Crystal & Case & Functional & Remark & Result \\
\hline
R32 Ni3Se2(10-11) on Fd-3m ZnAl2O4(100) & - & r2SCAN+rVV10 with HSE06 band edges & this method failed a lab check: a barrier's change between two metals on one substrate & electron Schottky barrier 2.48 eV; hole Schottky barrier 3.56 eV \\
Sn(100) on LaAlO3(11−20) (rhombohedral perovskite structure) & - & r2SCAN+rVV10 with HSE06 band edges & - & electron Schottky barrier 1.52 eV \\
CaAl2 contact to Si(110) & - & r2SCAN with HSE06 band edges & this method failed its lab check & electron Schottky barrier 0.42 eV; hole Schottky barrier 0.70 eV \\
ZrGe on 3C-SiC(001) & - & r2SCAN with HSE06 band edges & this method failed its lab check & electron Schottky barrier 0.23 eV; hole Schottky barrier 2.00 eV \\
TaC contact to InP(100) & - & r2SCAN with HSE06 band edges & this method failed a lab check: a barrier's change between two contacts on one III–V crystal; this method failed a lab check: a barrier's change between two nitrides or other such compounds on Si or Ge & electron Schottky barrier 0.42 eV; hole Schottky barrier 0.91 eV \\
1L MoSi2N4 supported on Sb(0001) & - & r2SCAN+rVV10 with HSE06 band edges & this method failed a lab check: a barrier's change between two contacts, against spectra & electron Schottky barrier 0.595 eV; hole Schottky barrier 1.782 eV \\
WRh3 on AlGaN2(0001) & - & r2SCAN with HSE06 band edges & this method failed its lab check & electron Schottky barrier 2.38 eV; hole Schottky barrier 1.80 eV \\
LiF(001) with an Al(111) overlayer & - & r2SCAN+rVV10 with HSE06 band edges & - & electron Schottky barrier 5.05 eV \\
Ta contact to CdTe(110) & - & r2SCAN with HSE06 band edges & this method failed a lab check: a barrier's change between two contacts on one III–V crystal; this method failed a lab check: a barrier's change between two nitrides or other such compounds on Si or Ge & electron Schottky barrier -0.16 eV; hole Schottky barrier 1.40 eV \\
MoPt2Si3 contact to diamond(111) & - & r2SCAN with HSE06 band edges & this method failed its lab check & electron Schottky barrier 4.36 eV; hole Schottky barrier 0.93 eV \\
Fm-3m NdTe(100) on a R-3m BaGeF6(10-10) substrate & - & r2SCAN+rVV10 with HSE06 band edges & this method failed a lab check: a barrier's change between two metals on one substrate; 4f levels left out & electron Schottky barrier 0.42 eV; hole Schottky barrier 8.13 eV \\
a-Ga0.8In0.2O1.29N0.14/4H-SiC insulator-semiconductor interface & - & r2SCAN with hybrid band edges & a learned potential made the glass; this method failed a lab check: barrier for electrons & conduction band offset (CBO, Ga0.8In0.2O1.29N0.14 minus 4H-SiC) -1.732 eV \\
BaF2(110) with a Pt(001) overlayer & - & r2SCAN+rVV10 with HSE06 band edges & - & electron Schottky barrier 4.91 eV \\
1L antimonene supported on Ni(111) & - & r2SCAN+rVV10 with HSE06 band edges & this method failed a lab check: a barrier's change between two contacts, against spectra & electron Schottky barrier 0.891 eV; hole Schottky barrier 0.578 eV \\
a-Ga0.7Ti0.3O1.65/Ge insulator-semiconductor interface & - & r2SCAN with hybrid band edges & a learned potential made the glass; this method failed its lab check & conduction band offset (CBO, Ga0.7Ti0.3O1.65 minus Ge) 1.002 eV; valence band offset (VBO, barrier for holes from Ge into Ga0.7Ti0.3O1.65) 3.605 eV \\
Ca-ended CaZrO3(010) with a Cr(110) overlayer & - & r2SCAN+rVV10 with HSE06 band edges & - & electron Schottky barrier 1.55 eV \\
Yb3Si5 contact to ZnTe(110) & - & r2SCAN with HSE06 band edges & this method failed a lab check: a barrier's change between two contacts on one III–V crystal; this method failed a lab check: a barrier's change between two nitrides or other such compounds on Si or Ge & electron Schottky barrier 1.06 eV; hole Schottky barrier 0.90 eV \\
YAu contact to 6H-SiC(000-1) & - & r2SCAN with HSE06 band edges & this method failed its lab check & electron Schottky barrier 1.50 eV; hole Schottky barrier 1.41 eV \\
Pd/GaAs junction, Pd(001) on GaAs(001), with C_As at the interface & 1.56×10¹⁴ per cm² & r2SCAN & an idealized interface; this method failed its lab check on Si and Ge & electron injection barrier at the contact 0.71 eV; hole barrier height 0.25 eV \\
P63/mcm Zr5Al3C(0001) on a Fm-3m Li2O(111) substrate & - & r2SCAN+rVV10 with HSE06 band edges & this method failed a lab check: a barrier's change between two metals on one substrate & electron Schottky barrier 2.90 eV; hole Schottky barrier 3.76 eV \\
TiAl2 contact to Ga2AsP(001) & - & r2SCAN with HSE06 band edges & this method failed its lab check & electron Schottky barrier 0.76 eV; hole Schottky barrier 1.04 eV \\
La2O3(0001) with a Hf(0001) overlayer & - & r2SCAN+rVV10 with HSE06 band edges & - & electron Schottky barrier 1.00 eV \\
P-6m2 MoP(10-10) on a Fd-3m Ge(100) substrate & - & r2SCAN+rVV10 with HSE06 band edges & this method failed a lab check: a barrier's change between two metals on one substrate & electron Schottky barrier 0.63 eV; hole Schottky barrier 0.04 eV \\
HfSi on Si(001), with segregated S & - & r2SCAN with HSE06 band edges & this method failed its lab check & electron Schottky barrier 0.47 eV; hole Schottky barrier 0.64 eV \\